formula, space group, system, theory, remark, effective mass of electrons [m_e]
Cu4OS, P-43m, -, GGA-PBEsol, -, 0.17
LaYAl2O6, R32, -, GGA-PBE, -, 1.31
monoclinic MoSeTe, "Cm, no. 8", -, PBE+D3(BJ), doubtful, 0.54
monoclinic PtZrS2Se2, "Pm, no. 6", -, rev-vdW-DF2, doubtful, 0.36
rhombohedral indium gallium aluminum sulfide (In2GaAlS6), "R3, no. 146", -, GGA-PBEsol, -, 0.11
monoclinic Sb3GaS4Te2, "Cm, no. 8", -, rev-vdW-DF2, -, 0.27
La3Y3Nb2O14, C2, -, GGA-PBE, doubtful, 1.64
W2S3Te, Pmc21, -, PBE+D3(BJ), doubtful, 0.55
trigonal B6P5N, "P31m, no. 157", -, GGA-PBEsol, -, 0.33
orthorhombic magnesium cadmium mercury telluride (MgCdHgTe3), "Imm2, no. 44", -, LDA, -, 0.06
orthorhombic TaAg2CuS2Te2, "Cmm2, no. 35", -, GGA-PBE, doubtful, 1.18
rhombohedral ordered InSe0.5S0.5, "R3m, no. 160", -, LDA, -, 0.09
rhombohedral platinum tin molybdenum selenide (PtSnMoSe6), "R3, no. 146", "2D sheet, 2 monolayers", LDA, "doubtful: the cells may differ in a second way, such as a distortion that only some of them made, so their differences needn't come from the stated change", 0.81
Mo2S3Se, -, sheet, GGA-PBEsol, -, 0.48
rhombohedral ordered AlTe0.5Se0.5, "R3m, no. 160", "2D sheet, 3 monolayers", PBE+D3(BJ), -, 0.43
orthorhombic Al5GaAs3P3, "Pmm2, no. 25", -, LDA, -, 0.33
monoclinic ordered Sc0.6In0.4N, "C2/m, no. 12", -, GGA-PBEsol, -, 0.47
rhombohedral KO3Br, "R3m, no. 160", -, LDA, -, 0.52
tetragonal barium strontium zirconium oxide (BaSrZr2O6), "I-42m, no. 121", -, GGA-PBE, -, 0.70
rhombohedral Hg3B2O6, "R-3c, no. 167", -, LDA, doubtful: it relaxed to a cell whose proportions differ from the given one's by over 8%, 1.24
orthorhombic tin magnesium oxide (SnMgO2), "Aem2, no. 39", -, LDA, -, 0.37
monoclinic magnesium zinc cadmium oxide (Mg2Zn3Cd3O8), "Pm, no. 6", -, RPBE, -, 0.17
3R-MoSe2, -, "2D sheet, 4 monolayers", LDA, doubtful, 0.69
trigonal nickel platinum oxide (Ni3PtO8), "P-3m1, no. 164", -, rev-vdW-DF2, doubtful, 0.99